DFT results

r²SCAN+rVV10//rev-vdW-DF2 gives the reaction IrF* + H* → Ir* + HF* on Al/Ir-terminated IrAl(110) (remark: the same calculation in rev-vdW-DF2 missed its lab check; the saddle is only one stage's, and another may be higher; DFT didn't follow the whole path) a barrier height from the separately adsorbed reactants of 1.51 eV.

r²SCAN on HSE06 geometries gives a substitutional In atom next to a substitutional B atom (In_Si–B_Si) in silicon-I (charge -1, spin 1/2, about C3v symmetry, nucleus: Si with 4 Si at 2.36 to 2.39 Å, 3.54 Å from the atom with the most spin, mean of 3 alike) a Voronoi spin population of the atom of 0.046 electrons.

DD-PBE0 on HSE06 geometries gives a Ti dopant on a Si site (Ti_Si) in β-silicon nitride (charge -2, spin 1, about Cs symmetry, nucleus: Si with 4 N at 1.64 to 1.77 Å, 2.97 Å from the atom with the most spin, mean of 2 alike) a Voronoi spin population of the atom of 0.046 electrons.

rev-vdW-DF2 predicts that a parallel bilayer of CdI2-type CaCl2 on InSe in AbbA AbC stacking (sites lettered from the bottom, anions in capitals, strained to a common lattice) (remark: not checked against measurements; sensitive to the choice of valence shells) has an energy measured from the AbbA BcA stacking sequence of 64.03 meV per unit cell and an interlayer spacing d (between the facing atomic planes) of 3.773 Å.